Calculated properties

formula, space group, system, theory, result
CaCeO7Zr2, "Imma, no. 74", (100) plane strained biaxially by +3%, PBE, longest Ce–neighbour distance in the first coordination sphere 2.659 Å; out-of-plane strain normal to (100) -1.773 %
CeO6Th2, "Immm, no. 71", uniaxial strain ∥ [001]: -0.8%, r2SCAN, longest Ce–neighbour distance in the first coordination sphere 2.395 Å